Computed values

Q: What does CCSD(T)//ωB97X-D3(BJ) give for the gas-phase dissociative electron attachment e⁻ + GeF3Cl → GeF3 + Cl⁻ (remark: not checked against measurements)?
A: The 0 K thermochemical threshold energy is 0.56 eV.

Q: What does RPBE//rev-vdW-DF2 give for the reaction Al(CH3)2Cl* → Al(CH3)2* + Cl* on Al-terminated θ-CuAl2(001) precovered with 6.8 CH3 per nm² (1.46 nm² cell) (remark: the surface itself rearranges; the layer rearranges into a higher form than its reference, and a lower one may exist; the saddle is mainly another motion than the bond's breaking; it binds differently on the clean surface)?
A: The change in transition-state energy from the clean surface, with both energies relative to the gas is 2.45 eV.

Task: estimate the LAK ΔSCF on r2SCAN geometries result for a Ti atom (bonded to 3 N at 2.06 to 2.13 Å, 1 C at 2.08 Å and 2 O at 2.14 to 2.23 Å; bonded to the added C; in the electrode's outer plane that the polarization points towards) at C on O's site (1.4 Å outside the electrode's outer plane that the polarization points towards) in a stack of TiN(111)/Hf0.5Zr0.5O2 (orthorhombic)/TiN(111) + 5.6 O/nm² (remark: atoms' shifts narrowly missed their lab check; one small model of the interface; the oxide has a head-to-head domain wall).
Answer: Ti 2p3/2 core-level binding energy referenced to EF and calibrated against one experimental peak 454.66 eV and Ti 2p binding energy shift with respect to the average peak position within the electrode without the defect -0.36 eV

Task: estimate the PBEsol + defect scattering theory result for the vacancy in Rh (rhodium) in Fm-3m, No. 225.
Answer: dρ_0/dc (c → 0) 3.47 μΩ cm per at.%

Q: What does scalar-relativistic MP2 give for a pair of neutral Nb and Cd atoms in vacuum (lowest electronic state found, head-on collision, by centre-of-mass energy) (remark: not checked against measurements)?
A: The r_min at 3000 eV is 0.4913 Å.

Task: estimate the r²SCAN result for AuIn2 in Fm-3m.
Answer: unit-cell parameter a 6.5709 Å
Experiment gives it a = 6.515 Å (fluorite type).

Q: What does HSE06 on r2SCAN geometries give for an O atom (bonded to 1 Ga and 3 Zn; 3.16 Å from the defect) at interstitial H (charge -1; as a hydroxyl; nearest metals Zn at 2.5 Å, Zn at 2.6 Å, In at 2.6 Å, In at 2.8 Å and Ga at 2.9 Å) in amorphous InGaZnO4 (remark: such values missed their lab check; a learned potential made the glass; metals trap two of the electrons, and in HSE06 such forms are almost never as stable as charge +1; includes a lasting rearrangement of the glass)?
A: The ¹⁷O quadrupole coupling constant (C_Q) is -2.34 MHz.

Q: What does r2SCAN on r2SCAN+rVV10 geometries give for the reaction Si-O + HCl → Si-Cl + H-O of one molecule with one Si-O bond in amorphous silicon oxycarbide with 9% C and no H (modelled as Si42C10O64) (lowest found in a search over such bonds) (remark: barely checked against measurements; the glass is a bond-switching model; probably about 0.2 eV too low, to judge by coupled cluster on molecules)?
A: The ΔE‡ (relative to the separated gas molecule and glass) is 0.35 eV.

Task: estimate the RPBE//rev-vdW-DF2 result for CH3 adlayer on Si-terminated MnP-type RhSi(011) (b < a < c) (1.58 nm² cell) (remark: not checked against measurements; a forced packing, past saturation).
Answer: E_ads per adsorbate at 11.4 nm⁻² (average, negative = bound) -1.01 eV

Q: What does r²SCAN give for the O vacancy at the I2 stacking fault on (0001) in ZnO in P63mc (charge 0)?
A: The relaxation volume at a bulk-like site far from the fault plane is -9.7 Å³.

Q: What does PBEsol on r2SCAN geometries give for Mo on Al's site (1.9 Å into the amorphous Al2O3 from the electrode's outer plane; nearest its centre are Mo at 0.0 Å, O at 2.0 Å and O at 2.1 Å) in a stack of Mo(110)/amorphous Al2O3/Mo(110) with an excess of 6.2 O atoms nm⁻² (remark: atoms' shifts narrowly missed their lab check; one small model of the interface; the stack has a lower, rebuilt form; includes a wider rearrangement of the stack)?
A: The initial-state O 1s BE with the defect minus that without it, for one atom 2.0 Å from the defect center is -0.21 eV, the defect-induced O 1s BE shift without final-state effects (one atom 2.1 Å from the defect center, lower signed value of the 2 site types there) is -0.18 eV, the defect-induced O 1s core-level binding energy shift (initial-state approximation, single atom at 2.1 Å from the defect centre, higher-valued of 2 groups there) is 0.35 eV, the initial-state O 1s BE with the defect minus that without it, for one atom 2.2 Å from the defect center is -0.32 eV, the initial-state Mo 3d BE with the defect minus that without it, for one atom 2.5 Å from the defect center is -0.41 eV and the initial-state Mo 3d BE with the defect minus that without it, for one atom 2.7 Å from the defect center is -0.29 eV.

Q: What does r2SCAN-D4//ωB97X-D3(BJ) give for gaseous PdO(OH)⁺ (triplet, cation of: hydroxooxopalladium) (remark: the singlet is spin-contaminated, so the true gap may differ much)?
A: The ΔE(triplet → singlet) excluding zero-point energy is 0.19 eV.